- Hf₅ZrS₃ in R3: SCAN (remark: doubtful: it includes the strain energy of another functional's geometry) E_f -1.1 eV atom⁻¹